{"compound": "elemental ruthenium", "space_group": "P63/mmc", "system": "ordered alloy with Ti substituting for 1 of 16 Ru atoms, P-6m2 Ru15Ti cell, zero net charge, [0001] tensile loading, transverse and shear stresses relaxed", "method": "RPBE", "remark": "not checked against measurements; earlier instabilities weren't tested; the pure host has one before its peak", "ideal strength in tension (first peak of the true stress vs. strain curve) [GPa]": 32.7, "engineering tensile strain at peak stress [%]": 12.5, "relative change in ideal tensile strength (ITS) compared with the undoped material [%]": -18.0}
{"compound": "amorphous In-Ga-Zn oxide (In:Ga:Zn = 1:2:1)", "system": "Zn atom (bonded to 4 O; 3.48 Å from the defect) at interstitial H (charge -1; as H on metal; nearest metals Zn at 1.6 Å, Zn at 1.8 Å, Zn at 2.9 Å, In at 3.3 Å and Ga at 3.5 Å)", "method": "r2SCAN", "remark": "such values missed their lab check; a learned potential made the glass; usually not the lowest form at this charge; includes a lasting rearrangement of the glass", "⁶⁷Zn quadrupole coupling constant (C_Q) [MHz]": 21.5, "quadrupolar asymmetry": 0.44}
{"compound": "Al(CH3)2Cl(a) → Al(CH3)2(a) + Cl(a) on the Al-terminated (10-11) face of Ni2Al3", "method": "r2SCAN+rVV10//rev-vdW-DF2", "remark": "this method puts whole depositions too far uphill", "energy change of the surface reaction, each species adsorbed on its own [eV]": -0.16}
{"compound": "amorphous Al2O3 sandwiched between Mo(110) electrodes with 6.2 additional O atoms/nm²", "system": "O vacancy (3.7 Å into the amorphous Al2O3 from the electrode's outer plane; nearest its centre are Al at 1.7 Å, Al at 1.8 Å and Al at 1.9 Å) in a stack", "method": "PBEsol on r2SCAN geometries", "remark": "atoms' shifts narrowly missed their lab check; one small model of the interface; the stack has a lower, rebuilt form", "change in initial-state O 1s binding energy caused by the defect at one atom 2.7 Å from its centre [eV]": 0.07, "average initial-state O 1s BE shift due to the defect for 3 atoms 2.8 Å from its center [eV]": 0.01, "change in O 1s binding energy on introducing the defect (initial-state model, single atom, lower in value of 2 kinds of site 2.9 Å from the defect centre) [eV]": -0.10, "initial-state O 1s core-electron binding energy shift (ΔCEBE) induced by the defect on one atom lying 2.9 Å from its centre, the higher in value of 2 classes at that radius [eV]": 0.04, "change in initial-state O 1s binding energy caused by the defect at one atom 3.1 Å from its centre [eV]": 0.06, "change in initial-state O 1s binding energy caused by the defect at one atom 3.2 Å from its centre [eV]": 0.01}
{"compound": "Cl_O defect in a-Ga-Zn-O (Ga/Zn = 1/1)", "system": "threefold O site in the pristine host, with Ga at 1.79 Å and Zn at 1.90 and 1.95 Å", "method": "r2SCAN", "remark": "a learned potential made the glass; not checked against measurements; one site in one model", "Fermi level, counted upwards from the conduction band minimum, at which the ion takes two electrons and parts into a neutral O vacancy and a distant ion (charge +1) [eV]": -0.10}
{"compound": "the reaction Ti(N(CH3)2)2Cl2* → Ti(N(CH3)2)Cl2* + N(CH3)2* on Si-terminated C54-TiSi2(111) precovered with 3.7 N(CH3)2 per nm²", "system": "1.36 nm² cell", "method": "optB88-vdW//rev-vdW-DF2", "remark": "the same calculation in rev-vdW-DF2 missed its lab check on clean surfaces' barriers; the barrier may be too high, as the path starts above the reactants' lowest state; the layer rearranges into a higher form than its reference, and a lower one may exist; it binds differently on the clean surface", "transition-state energy relative to that on the clean surface, both referenced to the gas phase [eV]": 3.22}
{"compound": "amorphous In-Ga-Zn oxide (In:Ga:Zn = 5:1:3)", "system": "O atom (bonded to 3 In; 3.82 Å from the defect) at interstitial H (charge -1; as a hydroxyl; nearest metals Zn at 2.3 Å, In at 2.6 Å, Ga at 2.8 Å, In at 2.9 Å and Zn at 3.0 Å)", "method": "LAK on r2SCAN geometries", "remark": "such values missed their lab check; a learned potential made the glass; it may ionize in a larger cell; metals trap two of the electrons, and in HSE06 such forms are almost never as stable as charge +1", "C_Q(¹⁷O) [MHz]": 5.35}
{"compound": "fluorine-passivated α-Al2O3(0001) with 15.3 fluorine atoms per nm²", "system": "ligand transfer F* + AlCl(CH3)2 → CH3* + AlFCl(CH3), which hands CH3 to a top Al atom (originally bonded to 3 O and 3 F; already with 2 CH3 in place of as many F), surface area of 1.37 nm² per cell", "method": "ωB97M-V//r2SCAN+rVV10", "remark": "not checked against measurements; a surface atom is also pulled from its site; other bonds change too", "reaction energy from the separated reactants to the separated products [eV]": 1.66, "energy of the adsorbed product state with respect to the separated reactants [eV]": 0.48, "E_des(product) [eV]": 1.18}
{"compound": "H abstraction from the hfac ligand, Ir(hfac)(CO)2* → Ir(CF3C(O)CC(CF3)O)(CO)2* + H*, on B-covered Ir(211) (2.2 nm⁻²)", "system": "1.82 nm² cell, hfac: hexafluoroacetylacetonate", "method": "r2SCAN+rVV10//rev-vdW-DF2", "remark": "the same calculation in rev-vdW-DF2 missed its lab check on clean surfaces' barriers", "E_a from the adsorbed reactant [eV]": 0.98, "E_TS relative to the gas-phase reactant [eV]": -2.92}
{"compound": "cubic aluminium arsenide", "system": "V_Al center, overall spin moment 1 μB when the defect charge is -2, 0 μB when it is -3", "method": "DD-r2SCAN", "offset ΔQ of the potential energy curve minima for charge states -2 and -3 [amu^½ Å]": 3.29, "largest single-atom relaxation between charge states -2 and -3 [Å]": 0.29}
{"compound": "alpha-gallium mononitride", "system": "In_Ga-Zn_Ga, overall spin moment 1 μB when the defect charge is 0, 0 μB when it is -1", "method": "r2SCAN", "remark": "this method missed its lab check", "(1−/0) CTL above the VBM [eV]": 0.21, "(1−/0) CTL below the CBM [eV]": 2.15}
{"compound": "α-cristobalite SiO2(101) with 4.9 single silanols per nm²", "system": "reaction O-GaCl2* + H2O → O-GaCl(OH)* + HCl (co-reactant's ligand exchange; following O-H* + GaCl3 → O-GaCl2* + HCl; the grafted Ga is bonded to one O and one OH of the surface), 1.63 nm² cell", "method": "transition-state theory on HSE06-D3(BJ)//r2SCAN+rVV10", "remark": "r2SCAN+rVV10 missed its lab check on barriers; a higher saddle may lie on the way", "log10 k for the surface reaction of the adsorbed reactant (k in s⁻¹, 400 °C)": 2.1}
{"compound": "a single Na adatom on Rh(110)", "method": "transition-state theory on RPBE with PBEsol's prefactor", "remark": "the same calculation in r2SCAN+rVV10 missed its lab check on barriers", "hopping rate per path in the easiest direction at 25 °C [s⁻¹]": 3.7e+10, "hopping rate per path in the easiest direction at 100 °C [s⁻¹]": 8.1e+10}
{"compound": "aqueous Zr–N bond cleavage by H2O2 (O–O bond intact) in the Zr(OH)3-NHZr(OH)3 cluster model of an oxidized zirconium nitride surface", "system": "1 M etchant, 3 more waters treated explicitly, bond from the metal to the incoming group forms first", "method": "ωB97M-V/C-PCM//B3LYP-D4", "remark": "this method missed its lab check; the change with temperature is unreliable; the metal has fewer neighbors than in many solids, so may react far more easily than its film; the metal may hold too few waters; ωB97M-V's barriers on metals are below measured ones; forms with a further bridge, which can be much lower, were left out", "log10 of the reaction rate per bond in 1/s from the Eyring equation at 80 °C with 1 M etchant": 2.8}
{"compound": "reaction Zr(CH3C(CH2)CH3)Cp2Cl* → ZrCp2Cl* + CH3C(CH2)CH3* on Al-terminated D023-ZrAl3(110)", "method": "r2SCAN+rVV10//rev-vdW-DF2", "remark": "the same calculation in rev-vdW-DF2 missed its lab check; no saddle was found on the path", "E_max(proposed path) − E(adsorbed reactant) [eV]": 0.23}
{"compound": "gaseous Cu(nacnac)(CO)", "system": "name: carbonyl(N,N'-dimethyl-2,4-pentanediiminato)copper", "method": "binary-encounter-Bethe (BEB) theory on G0W0 levels//ωB97X-D3(BJ)", "remark": "not checked against measurements", "maximum total electron-impact ionization cross section [Å²]": 30.1, "electron energy at the ionization cross section maximum [eV]": 83}